Formula & Symmetry & System & Functional & Remark & Result \\
\hline
Pd5SiAs & P4/mmm & - & DFT (PBEsol) & - & density 10.12 g/cm³; mean distance to the nearest neighbour 2.554 Å; lattice constant a 3.902 Å; lattice constant c 6.845 Å; mean distance from the Pd site to its first shell of neighbours 2.692 Å \\
GaAl3N3As & Pm & +1.6% uniaxial strain along [100], other dimensions held & DFT (r2SCAN) & without LO-TO splitting & highest zone-center phonon frequency 708 cm⁻¹ \\
IrRhMo2 & Pmmm & - & rSCAN & - & mean Fermi velocity 6.473 10⁵ m/s \\
Bi3Al3Cd2ZnSe3 & Cm & - & DFT (LDA) & doubtful: it includes the strain energy of another functional's geometry & formation energy -0.2 eV per atom \\
Y3PS2 & P-3m1 & - & DFT (LDA) & - & density of states within about 0.2 eV of the Fermi level 0.381 states/eV per atom \\
TiAgNaF6 & P312 & - & BEEF-vdW & - & bulk modulus 30 GPa \\
Mg2WPt3 & P4/mmm & - & SOGGA & - & density of states within about 0.2 eV of the Fermi level 0.364 states/eV per atom \\
RbK2OCl & P4/mbm & - & SevenNet-l3i5 (machine-learned potential) & - & volume 30 Å³ per atom \\
L12 Pd3Ti & Pm-3m & - & EAM (force field) & without LO-TO splitting & highest zone-center phonon frequency 249 cm⁻¹ \\
Cd3S2Se & Immm & - & DFT (r2SCAN) & - & calculated smallest direct gap 0.291 eV \\
AgSr2LiAs2 & P-6m2 & - & BEEF-vdW & - & lowest optical phonon at the zone centre (negative if imaginary) 49.20 cm⁻¹ \\
PdSrSb & P6_3/mmc & - & optB88-vdW & - & formation energy -0.9 eV per atom \\